We ran r²SCAN ΔSCF on an In atom (with a share of the trapped electrons; neighbours O at 2.09, 2.21, 2.28 and 2.36 Å; nearest metal Zn at 2.52 Å; 2.92 Å from the defect) at interstitial H (charge -1; as a hydroxyl; nearest metals Zn at 2.6 Å, Ga at 2.7 Å, In at 2.7 Å, Zn at 2.8 Å and Ga at 2.8 Å) in amorphous InGaZnO4 (remark: not checked against measurements; a learned potential made the glass; metals trap two of the electrons, and in HSE06 such forms are almost never as stable as charge +1; without the cell's charged background, about 0.2 eV higher per unit of positive charge) and found that its In 3d XPS binding energy shift vs. the mean over In atoms in the defect-free film is -0.26 eV.

When an In atom (neighbours O at 2.06, 2.13, 2.15, 2.17 and 2.20 Å; nearest metal In at 3.19 Å; 2.5 Å from the defect) at interstitial H (charge +1; as a hydroxyl; nearest metals In at 2.5 Å, In at 2.7 Å, Zn at 2.8 Å, In at 2.9 Å and In at 3.0 Å) in amorphous phase of In-Ga-Zn-O with 5:1:3 cation stoichiometry is calculated with r²SCAN ΔSCF (remark: not checked against measurements; a learned potential made the glass; without the cell's charged background, about 0.2 eV higher per unit of positive charge), the In 3d XPS binding energy shift vs. the mean over In atoms in the defect-free film is 0.33 eV.

We ran HSE06 ΔSCF on r²SCAN geometries on an In atom (neighbours O at 2.07, 2.08, 2.12, 2.13 and 2.27 Å; nearest metal In at 3.21 Å) in amorphous phase of In-Ga-Zn-O with 3:1:1 cation stoichiometry (sample 2, generated by quenching, no defect introduced) (remark: not checked against measurements; a learned potential made the glass) and found that its In 3d XPS binding energy shift vs. the mean over In atoms in the defect-free film is -0.15 eV.

We ran LAK ΔSCF on r²SCAN geometries on an In atom (with a share of the trapped electrons; neighbours O at 2.05, 2.23, 2.37 and 2.63 Å; nearest metal In at 2.90 Å; 1.44 Å from the defect) at an O vacancy holding one H (charge -1; as H on metal; the missing O was bonded to 2 In and 1 Ga; nearest metals In at 1.4 Å, In at 1.8 Å, Ga at 2.3 Å, Zn at 3.4 Å and Zn at 3.4 Å) in amorphous phase of In-Ga-Zn-O with 1:3:2 cation stoichiometry (remark: not checked against measurements; a learned potential made the glass; metals trap two of the electrons, and in HSE06 such forms are almost never as stable as charge +1; without the cell's charged background, about 0.2 eV higher per unit of positive charge) and found that its In 3d XPS binding energy shift vs. the mean over In atoms in the defect-free film is -0.34 eV.

When an In atom (with a share of the trapped electrons; neighbours O at 2.24, 2.30, 2.51 and 2.54 Å; nearest metal Ga at 3.23 Å; 3.88 Å from the defect) at interstitial H (charge -1; as a hydroxyl; nearest metals Ga at 2.4 Å, In at 2.6 Å, In at 2.7 Å, Ga at 2.8 Å and Ga at 2.9 Å) in amorphous In-Ga-O with In:Ga = 1:1 is calculated with HSE06 ΔSCF on r²SCAN geometries (remark: not checked against measurements; a learned potential made the glass; the structure isn't a minimum in HSE06; metals trap two of the electrons, and in HSE06 such forms are almost never as stable as charge +1; includes a lasting rearrangement of the glass; without the cell's charged background, about 0.2 eV higher per unit of positive charge), the In 3d XPS binding energy shift vs. the mean over In atoms in the defect-free film is -0.30 eV.

When an In atom (with a share of the trapped electrons; neighbours O at 2.14, 2.17, 2.19 and 2.36 Å; nearest metal Zn at 2.94 Å; 1.86 Å from the defect) at an O vacancy (charge 0; the missing O was bonded to 1 In and 3 Zn; nearest metals Zn at 1.6 Å, Zn at 1.8 Å, In at 1.9 Å, Zn at 3.1 Å and Zn at 3.2 Å) in amorphous In-Zn oxide (In:Zn = 1:3) is calculated with LAK ΔSCF on r²SCAN geometries (remark: not checked against measurements; a learned potential made the glass; it may ionize in a larger cell), the In 3d XPS binding energy shift vs. the mean over In atoms in the defect-free film is -0.54 eV.

When an In atom (neighbours O at 2.14, 2.15, 2.20, 2.25 and 2.26 Å; H at 1.78 Å; nearest metal Zn at 3.00 Å; 1.78 Å from the defect) at interstitial H (charge -1; as H on metal; nearest metals In at 1.8 Å, Ga at 2.2 Å, Zn at 2.3 Å, In at 3.1 Å and In at 3.3 Å) in amorphous phase of In-Ga-Zn-O with 3:1:2 cation stoichiometry is calculated with HSE06 ΔSCF on r²SCAN geometries (remark: not checked against measurements; a learned potential made the glass; usually not the lowest form at this charge; without the cell's charged background, about 0.2 eV higher per unit of positive charge), the In 3d XPS binding energy shift vs. the mean over In atoms in the defect-free film is -0.50 eV.

When an In atom (with a share of the trapped electrons; neighbours O at 2.04, 2.10 and 2.13 Å; nearest metal Ga at 2.50 Å; 3.95 Å from the defect) at interstitial H (charge -1; as a hydroxyl; nearest metals Ga at 2.5 Å, Ga at 2.5 Å, In at 2.5 Å, In at 2.6 Å and In at 2.7 Å) in amorphous In-Ga-O with In:Ga = 3:1 is calculated with HSE06 ΔSCF on r²SCAN geometries (remark: not checked against measurements; a learned potential made the glass; metals trap two of the electrons, and in HSE06 such forms are almost never as stable as charge +1; without the cell's charged background, about 0.2 eV higher per unit of positive charge), the In 3d XPS binding energy shift vs. the mean over In atoms in the defect-free film is -0.35 eV.